| crystal | space group | system | theory | remark | result |
|---|---|---|---|---|---|
| reaction N2* → 2 N* on Si-terminated hexagonal MoSi2(10-11) | - | - | optB88-vdW//rev-vdW-DF2 | the same calculation in rev-vdW-DF2 missed its lab check | E$_{TS}$ relative to the gas-phase reactant 0.51 eV |
| pristine Si(100) in the p(2×2) asymmetric-dimer structure | - | one impact of a neutral 5 eV Cl atom, incident along the normal, on a line that passes 1.79 Å from Si at the top and 0.84 Å from Si 1.4 Å below the top, slab at 0 K, at the moment of the greatest force on the projectile | PBEsol on r²SCAN geometries | not checked against measurements; one trajectory, not a mean | potential energy relative to the slab at rest and the projectile at infinity -0.69 eV |
| amorphous gallium zinc oxide with an atomic Ga:Zn ratio of 1:1 | - | Ga atom (neighbours O at 1.81, 1.86 and 1.89 Å; nearest metal Zn at 2.54 Å; 2.2 Å from the defect) with the most spin in its sphere at an O vacancy holding one H (charge 0; as H on metal; the missing O was bonded to 1 Ga and 3 Zn; nearest metals Zn at 1.7 Å, Zn at 2.0 Å, Ga at 2.2 Å, Zn at 2.7 Å and Ga at 3.3 Å) | DFT-r2SCAN | not checked against measurements; a learned potential made the glass; this method's Ga and In couplings were 30 to 70% too small in two measured radicals; the isotropic part lacks core polarization; this form is never the stable one in HSE06 | ⁶⁹Ga Fermi-contact hyperfine constant 1463 MHz; ⁶⁹Ga hyperfine tensor eigenvalue closest to zero 1396 MHz; ⁶⁹Ga hyperfine tensor eigenvalue of second-largest magnitude 1406 MHz; principal ⁶⁹Ga HFCC (largest in magnitude) 1587 MHz |
| reaction Ta(CO)* → Ta* + CO* on N-terminated ε-TaN(10-11) | - | - | harmonic transition-state theory on r²SCAN+rVV10//rev-vdW-DF2 | the same calculation in rev-vdW-DF2 missed its lab check on barriers; a lower minimum than the products' lies just after the saddle | log10 of the reverse reaction rate per site in s⁻¹ at unit coverages and 300 °C 12.8 |
| β-Si3N4(0001) with 6.0 NH2 and 6.0 NH per nm² | - | O atom (bonded to C and Hf; one of 4 alike) of intact adsorbed Hf(OEt)4, coverage 0.67 per nm² | r²SCAN ΔSCF on r²SCAN+rVV10 geometries | not checked against measurements | core-level O 1s binding-energy shift (relative to O bonded to C and Hf in gaseous Hf(OEt)4) -1.38 eV; initial-state part of the O 1s shift (relative to O bonded to C and Hf in gaseous Hf(OEt)4) -0.54 eV; final-state (screening) part of the O 1s shift (relative to O bonded to C and Hf in gaseous Hf(OEt)4) -0.84 eV |
| CH3CH(CH3)O adsorbed on Mo(110) | - | - | rev-vdW-DF2 | - | d(O_ads–Mo_surf), shortest 2.14 angstrom; longest C–C bond in the adsorbed species 1.52 angstrom; C–O bond length in the adsorbate 1.48 angstrom |
| polar o-ZrO$_2$ co-doped on the cation sublattice with Y (6.25%) and Ta (6.25%) | - | (001) film, ε$_{xx}$ = ε$_{yy}$ = +2%, single SQS cell (Zr$_{28}$Y$_2$Ta$_2$O$_{64}$) | DFT (LDA) | not checked against measurements | tr(ε^S)/3 (static, relative) 27.2; static dielectric constant perpendicular to the film plane at constant strain 27.4; mean high-frequency relative permittivity 5.49; static dielectric constant along the long a axis at fixed strain 23.0; ε$_{22}$^S (static) 31.0; static relative permittivity ε$_r$ along the polar c-axis at constant strain 27.4 |
| aqueous [Zr(C$_5$H$_7$O$_2$)(OH)(H$_2$O)$_4$]²⁺ ion | - | pentagonal bipyramidal, singlet, ligand bound by 2 carbonyl O; ligand, in any protonation state: acetylacetonate | ωB97M-V/SMD//B3LYP-D4 with no outer waters | - | Wiberg bond order from Zr to the ligand's carbonyl O 0.55; bond order between zirconium and coordinated OH⁻ from Wiberg analysis 1.10; min. Zr–O(aqua) Wiberg bond order (WBO) 0.32; max. WBI(Zr–OH2) 0.36 |
| Rh + Cd system (two neutral atoms in free space) | - | lowest state identified, atoms colliding head-on, vs. initial relative kinetic energy | scalar-relativistic Hartree-Fock | not checked against measurements | internuclear separation at closest approach for E = 1000 eV 0.703 angstrom; internuclear separation at closest approach for E = 3000 eV 0.506 angstrom |
| Cu(100) slab, initially bare, with I surface coverage of 3.9 atoms per square nanometre | - | 1.01 nm² surface cell | rev-vdW-DF2//r²SCAN+rVV10 | r2SCAN+rVV10 missed its lab check on level shifts | E$_{vac}$ − E$_F$ 4.57 eV; work-function difference, modified minus unmodified surface -0.19 eV |
| scandium trialuminide (Al$_3$Sc) | Pm$\bar{3}$m | shear displacement of 1/6[11$\bar{2}$] across the (111) slip plane, d = 2.36 Å between the atomic planes on either side of the cut | RPBE on r²SCAN geometries | not checked against measurements | γ$_{usf}$ with in-plane atomic positions held fixed and relaxation along the plane normal 500 mJ/m²; GSFE at full slip (normal relaxation only) 453 mJ/m² |
| amorphous In-Ga-Zn-O (In:Ga:Zn = 2:2:1) | - | O atom (bonded to 1 In, 1 Ga and 1 Zn at 1.82 to 2.09 Å), undefected host, quenched structure no. 8 | LAK on r²SCAN geometries | such values missed their lab check; a learned potential made the glass | C_Q (e²qQ/h) of ¹⁷O 5.65 MHz |
| amorphous InGaZnO$_4$ cooled from the melt at 3 K/ps | - | O atom (bonded to 3 Ga at 1.87 to 1.93 Å), undefected host, quenched structure no. 8 | LAK on r²SCAN geometries | such values missed their lab check; a learned potential made the glass | C_Q (e²qQ/h) of ¹⁷O 4.48 MHz |
| gas-phase abstraction Ru(EtCp)(dmpd) + OH → Ru(cyclo[C(CH2CH2)CHCHCHCH])(dmpd) + H2O | - | dmpd: 2,4-dimethylpentadienyl | transition-state theory with Eckart tunneling on ωB97M-V//ωB97X-D3(BJ) | not checked against measurements; overstated, as the saddle lies below the reactants; the pair may be trapped as a complex | log10 of the high-pressure-limit rate constant (cm³ molecule⁻¹ s⁻¹) at 100 °C -11.8; log10 of the high-pressure-limit rate constant (cm³ molecule⁻¹ s⁻¹) at 200 °C -12.2; log10 of the high-pressure-limit rate constant (cm³ molecule⁻¹ s⁻¹) at 300 °C -12.4; log10 of the high-pressure-limit rate constant (cm³ molecule⁻¹ s⁻¹) at 400 °C -12.5 |
| amorphous HfO2 with 6.7 OH per nm² | - | reaction O-[C3H7Cl2Si]* + Hf(NMe2)4 → O-Hf(NMe2)3* + [C3H7Cl2Si]NMe2* (Hf(NMe2)4 = tetrakis(dimethylamido)hafnium) at a full inhibitor layer of trichloro(propyl)silane (bound by Si(nPr)Cl3 + H* → SiC3H7Cl2* + HCl; 2.5 per nm²), 1.19 nm² cell | rev-vdW-DF2//r²SCAN+rVV10 | not checked against measurements; one patch of a glass that a learned potential made; other bonds change too | reaction energy to the adsorbed products, relative to the separated reactants 0.07 eV |
| amorphous Ga-Zn oxide (Ga:Zn = 1:5) | - | O atom (bonded to 1 Ga and 3 Zn; 2.97 Å from the defect) at interstitial H (charge +1; as a hydroxyl; nearest metals Zn at 2.4 Å, Zn at 2.6 Å, Zn at 2.6 Å, Zn at 3.0 Å and Ga at 3.0 Å) | LAK on r²SCAN geometries | such values missed their lab check; a learned potential made the glass | C_Q (e²qQ/h) of ¹⁷O -1.82 MHz |